Simulation summary

rev-vdW-DF2//r2SCAN+rVV10 gives the etch step HF(g) → F (on 1 Hf) + H (on 1 O) (HF splitting its H-F bond, starting over Hf and O) on hydroxylated monoclinic HfO2(-111) with 2.3 terminal OH, 2.3 bridging OH and 2.3 H2O per nm² (1.31 nm² cell) (remark: not checked against measurements) an adsorption energy before reaction (negative if bound) of -0.69 eV, a reaction energy (from the separated reactants to the product) of -1.41 eV and an energy of the same dissociation (from the separated reactants to its lowest product found, which may be bonded otherwise than in the equation) of -1.42 eV.
ωB97M-V//r2SCAN+rVV10 gives the reaction SiH2(g) + H* → SiH3* (insertion in a surface bond) at a surface Si atom at a step's edge on step-and-terrace 4H-SiC(000-1) surface, H-covered, with a step height of one bilayer (2.62 nm² cell) (remark: not checked against measurements; a structure isn't fully relaxed) an adsorption energy before reaction (negative if bound) of -0.97 eV and a reaction energy (from the separated reactants to the product) of -2.33 eV.
ωB97M-V//r2SCAN+rVV10 predicts that the reaction SnH4(g) + H* → SnH3* + H2(g) (exchange with a surface group; the two bonds swap partners) at a surface Ge atom next to Ge on Si(001)-(2×1)-H surface (2.36 nm² cell) (remark: not checked against measurements) has an adsorption energy before reaction (negative if bound) of -0.31 eV, a reaction energy (from the separated reactants to the separated products) of -0.61 eV, a reaction energy (from the separated reactants to the adsorbed products, before desorption) of -0.70 eV and a desorption energy of the gaseous product of 0.09 eV.
HSE06-D3(BJ)//r2SCAN+rVV10 with a ωB97M-V cluster correction gives the etch step (*NH)3SiF + H(g) → (*NH)2SiF• + *NH2 (H• breaking the Si-N back bond, from the N side; NH in place of three of the site's O neighbours) on hydroxylated α-cristobalite SiO2(101) surface with a single-silanol density of 4.9 OH/nm² (1.63 nm² cell) (remark: not checked against measurements) an adsorption energy before reaction (negative if bound) of 0.08 eV and a reaction energy (from the separated reactants to the product) of 0.49 eV.
rev-vdW-DF2//r2SCAN+rVV10 gives the reaction N-H* + Hf(MeCp)2Me(OMe) → N-Hf(MeCp)2(OMe)* + CH4 (first ligand exchange) on β-Si3N4(0001) with 6.0 NH2 and 6.0 NH per nm² (1.50 nm² cell) (remark: not checked against measurements) an adsorption energy before reaction (negative if bound) of -0.65 eV, a reaction energy (from the separated reactants to the separated products) of -1.03 eV, a reaction energy (from the separated reactants to the separated products, at the best site found) of -1.20 eV, a reaction energy (from the separated reactants to the adsorbed products, before desorption) of -1.18 eV and a desorption energy of the gaseous product of 0.15 eV.
ωB97M-V//r2SCAN+rVV10 predicts that the ligand transfer O* + SiF4 → O-SiF3* + F*, which hands F to a top Mo atom (originally bonded to 6 O) on pristine α-MoO3(010) (1.29 nm² cell) (remark: not checked against measurements; the slab may be too thin) has an adsorption energy before reaction (negative if bound) of -0.29 eV and a reaction energy (from the separated reactants to the product) of 0.71 eV.
HSE06-D3(BJ)//r2SCAN+rVV10 gives the reaction H2S(g) → SH* + H* (dissociative adsorption) at the two atoms of one dimer (bare Ge and bare Ge) on otherwise H-covered Ge(001)-2×1 (2.56 nm² cell) (remark: not checked against measurements) an adsorption energy before reaction (negative if bound) of -0.72 eV and a reaction energy (from the separated reactants to the product) of -1.90 eV.
r2SCAN+rVV10 gives the reaction GaCl3(g) → GaCl2* + Cl* (dissociative adsorption; GaCl2 goes to the Ga adatom and Cl to the Ga rest atom) at an adatom and the nearest rest atom (bare Ga and bare Ga) on clean GaN(0001)-2×2 with Ga adatoms (1.05 nm² cell) (remark: not checked against measurements) an adsorption energy before reaction (negative if bound) of -3.18 eV and a reaction energy (from the separated reactants to the product) of -3.59 eV.
ωB97M-V//r2SCAN+rVV10 gives the ligand transfer F* + SiCl(CH3)3 → Cl* + SiF(CH3)3, which hands Cl to a top La atom (originally bonded to 9 F) on LaF3(0001) (1.33 nm² cell) (remark: not checked against measurements) an adsorption energy before reaction (negative if bound) of -0.65 eV, a reaction energy (from the separated reactants to the separated products) of -0.60 eV and a reaction energy (from the separated reactants to the adsorbed products, before desorption) of -0.31 eV.
rev-vdW-DF2//r2SCAN+rVV10 predicts that the etch step CHF3(g) → CHF2 (on 3 Mo) + F (on 3 Mo) (CHF3 breaking its C-F bond) on bare Mo(110) surface (1.12 nm² cell) (remark: not checked against measurements) has an adsorption energy before reaction (negative if bound) of -0.15 eV and a reaction energy (from the separated reactants to the product) of -1.77 eV.
ωB97M-V//r2SCAN+rVV10 predicts that the reaction O-H* + SiH(NMe2)3 → O-SiH(NMe2)2* + HNMe2 (first ligand exchange) on hydroxylated α-Al2O3(0001), with 15.3 bridging OH per nm² (1.37 nm² cell) (remark: not checked against measurements; a more strongly bound state lies off this path) has an adsorption energy before reaction (negative if bound) of -0.78 eV.
r2SCAN+rVV10 predicts that the reaction SiH4(g) → SiH3* + H* (dissociative adsorption; SiH3 goes to the N atom and H to the Al atom) at two bonded surface atoms (bare Al and bare N) on clean AlN (10-10) (1.23 nm² cell) (remark: not checked against measurements) has an adsorption energy before reaction (negative if bound) of -0.54 eV and a reaction energy (from the separated reactants to the product) of -2.58 eV.
HSE06-D3(BJ)//r2SCAN+rVV10 gives the reaction O-H* + HfCp(NMe2)3 → O-Hf(C5H5)(NMe2)2* + HNMe2 (first ligand exchange) on amorphous Ta2O5 with a surface OH density of 4.7 nm⁻² (1.27 nm² cell) (remark: not checked against measurements; one patch of a glass that a learned potential made) an adsorption energy before reaction (negative if bound) of -1.68 eV, a reaction energy (from the separated reactants to the separated products) of -1.97 eV, a reaction energy (from the separated reactants to the separated products, at the best site found) of -2.24 eV, a reaction energy (from the separated reactants to the adsorbed products, before desorption) of -2.84 eV and a desorption energy of the gaseous product of 0.87 eV.
RPBE//r2SCAN+rVV10 gives the reaction O-H* + HfCl4 → O-HfCl3* + HCl (first ligand exchange) on hydroxylated MgO (111) surface carrying 13.1 bridging OH per square nanometre (0.91 nm² cell) (remark: not checked against measurements) an adsorption energy before reaction (negative if bound) of -0.66 eV, a reaction energy (from the separated reactants to the separated products) of -0.88 eV, a reaction energy (from the separated reactants to the adsorbed products, before desorption) of -0.93 eV and a desorption energy of the gaseous product of 0.05 eV.
RPBE//r2SCAN+rVV10 predicts that the ligand transfer F* + SiBr4 → Br* + SiFBr3, which hands Br to a top Ga atom (originally bonded to 3 F and 2 O) on F-terminated β-Ga2O3(010) (11.6 F/nm²) (1.37 nm² cell) (remark: not checked against measurements; the surface is metastable, as it has a lower form) has an adsorption energy before reaction (negative if bound) of 0.63 eV, a reaction energy (from the separated reactants to the separated products) of -0.75 eV, a reaction energy (from the separated reactants to the adsorbed products, before desorption) of -0.21 eV, a desorption energy of the gaseous product of -0.54 eV and a reaction energy (from the separated reactants to the separated products, in the surface's lowest form found) of -0.85 eV.
r2SCAN+rVV10 predicts that the reaction GeH4(g) → GeH3* + H* (dissociative adsorption) at the two atoms of the upper terrace's last dimer (bare Si and bare Si) on otherwise H-terminated Si(001)-(2×1) with rebonded SB steps (4.73 nm² cell) (remark: not checked against measurements) has an adsorption energy before reaction (negative if bound) of -0.20 eV and a reaction energy (from the separated reactants to the product) of -2.38 eV.